First-principles data

Task: estimate the r2SCAN result for brittle cleavage along a (111) sheet of Mo solutes occupying Ir lattice sites in iridium (Ir) [No. 225] (3.91 Mo atoms/nm² (1 per 4 primitive surface cells), charge-neutral supercell, cleaved between atomic layers 2.22 Å apart) (remark: this method missed its lab check).
Answer: change in relaxed work of separation per Mo atom (bulk-to-surface segregation energy, negative if embrittling) 0.36 eV and relative shift of the relaxed separation work from the pure-crystal value 4.4 %